| Crystal | Symmetry | Case | Functional | Result |
|---|---|---|---|---|
| ZrSb | - | (001) film, about 8 Å thick | PBEsol | work function 4.0 eV |
| nickel trialuminide | R-3m, #166 | (11-20) slab, 4.3 Å thick film | PBEsol | density of states within about 0.2 eV of the Fermi level 0.670 states/eV per atom |
| SnZrO4 | - | two-dimensional crystal | PBEsol | lattice constant a 3.224 Å; lattice constant b 5.633 Å; mean distance to the nearest neighbour 2.099 Å; height between the outermost atoms 1.973 Å; mean distance from Sn to its 6 nearest neighbours 2.102 Å |
| WMo5 | P2/m | - | r²SCAN | density of states within about 0.4 eV of the Fermi level 0.558 states/eV per atom |